{"formula": "farringtonite Mg₃(PO₄)₂", "sg": "P2₁/c", "case": "(100) face", "xc": "DFT-r2SCAN", "surface energy γ [J/m^2]": 0.96}
{"formula": "Ca₂NiPt", "sg": "Pm-3m", "case": "(100) face", "xc": "DFT-r2SCAN", "surface energy γ [J/m^2]": 0.99}
{"formula": "Hf₂CS MAX phase", "sg": "P6₃/mmc", "case": "(0001) face, differently terminated", "xc": "r2SCAN+rVV10", "surface energy γ [J/m^2]": 2.42}
{"formula": "Zr2ReRh", "sg": "Fm-3m", "case": "(211) surface", "xc": "r2SCAN+rVV10", "surface energy γ [J/m^2]": 2.81}
{"formula": "NbMo4B2As", "sg": "I4/mcm", "case": "(001) surface", "xc": "r2SCAN+rVV10", "surface energy γ [J/m^2]": 2.42}
{"formula": "Hf₂N₂Te", "sg": "Immm", "case": "(001) face, differently terminated", "xc": "r2SCAN+rVV10", "remark": "may be polar", "surface energy γ [J/m^2]": 1.61}
{"formula": "Zr₂Ga", "sg": "I4/mcm", "case": "(101) face", "xc": "DFT-r2SCAN", "surface energy γ [J/m^2]": 1.80}
{"formula": "Rb₂Pd₂Pt", "sg": "C2/m", "case": "(001) face", "xc": "DFT-r2SCAN", "surface energy γ [J/m^2]": 0.10}
{"formula": "Pd8P", "sg": "Cmmm", "case": "(100) surface", "xc": "DFT-r2SCAN", "surface energy γ [J/m^2]": 1.59}
{"formula": "BaAuBi", "sg": "P6₃/mmc", "case": "(10-12) face", "xc": "r2SCAN+rVV10", "surface energy γ [J/m^2]": 0.67}
{"formula": "La₂Ni₂In", "sg": "Cmmm", "case": "(041) face, spin-paired calculation", "xc": "DFT-r2SCAN", "surface energy γ [J/m^2]": 0.87}
{"formula": "AgHg", "sg": "Pmma", "case": "(210) surface", "xc": "DFT-r2SCAN", "surface energy γ [J/m^2]": 0.58}
{"formula": "cubic ZnIn₂S₄", "case": "(100) face", "xc": "r2SCAN+rVV10", "surface energy γ [J/m^2]": 0.69}
{"formula": "CuSb₂Se₄", "sg": "P3m1", "case": "(0001) face", "xc": "DFT-PBE", "surface energy γ [J/m^2]": 0.01}
{"formula": "YBe₂", "sg": "P6/mmm", "case": "(10-11) face", "xc": "DFT-r2SCAN", "surface energy γ [J/m^2]": 1.01}
{"formula": "LiHfGe", "sg": "P4/nmm", "case": "(001) face, differently terminated", "xc": "DFT-PBE", "surface energy γ [J/m^2]": 1.10}
{"formula": "Mn₂B", "sg": "I4/mcm", "case": "(211) face", "xc": "DFT-PBE", "surface energy γ [J/m^2]": 3.02}
{"formula": "BaAl₂Si₂", "sg": "I4/mmm", "case": "(001) face, differently terminated", "xc": "DFT-r2SCAN", "surface energy γ [J/m^2]": 1.04}
{"formula": "KAcRh₄As₄", "sg": "C2/m", "case": "(201) face", "xc": "r2SCAN+rVV10", "surface energy γ [J/m^2]": 0.99}
{"formula": "ThGeS", "sg": "P4/nmm", "case": "(001) face", "xc": "DFT-r2SCAN", "surface energy γ [J/m^2]": 0.52}
{"formula": "CsTi2SeS3", "sg": "R-3m", "case": "(0001) surface", "xc": "DFT-PBE", "surface energy γ [J/m^2]": 0.18}
{"formula": "HfCuSiAs", "sg": "P4/nmm", "case": "(001) face", "xc": "DFT-r2SCAN", "surface energy γ [J/m^2]": 1.45}
{"formula": "KMo₂P₂", "sg": "I4/mmm", "case": "(001) face", "xc": "DFT-PBE", "surface energy γ [J/m^2]": 0.29}
{"formula": "Ba₃PN", "sg": "P6₃/mmc", "case": "(11-21) face", "xc": "r2SCAN+rVV10", "remark": "may be polar", "surface energy γ [J/m^2]": 0.73}
{"formula": "NiBi₃", "sg": "Pnma", "case": "(101) face, spin-paired calculation", "xc": "r2SCAN+rVV10", "surface energy γ [J/m^2]": 0.32}
{"formula": "LiSc2Ru", "sg": "Fm-3m", "case": "(111) surface", "xc": "r2SCAN+rVV10", "surface energy γ [J/m^2]": 1.42}
{"formula": "KIr₂P₂", "sg": "I4/mmm", "case": "(001) face, differently terminated", "xc": "DFT-r2SCAN", "surface energy γ [J/m^2]": 0.57}
{"formula": "ErPt", "sg": "Pnma", "case": "(101) face", "xc": "DFT-r2SCAN", "surface energy γ [J/m^2]": 1.37}
{"formula": "B2 YCd", "sg": "Pm-3m", "case": "(111) face", "xc": "DFT-PBE", "surface energy γ [J/m^2]": 1.08}
{"formula": "LiBC3", "sg": "Pmm2", "case": "(010) surface", "xc": "r2SCAN+rVV10", "surface energy γ [J/m^2]": 0.49}
{"formula": "LiSe", "sg": "Fm-3m", "case": "(111) face", "xc": "DFT-PBE", "remark": "perhaps lowered by a distortion", "surface energy γ [J/m^2]": 0.32}
{"formula": "BaIr₂", "sg": "P6/mmm", "case": "(0001) face", "xc": "DFT-PBE", "surface energy γ [J/m^2]": 0.87}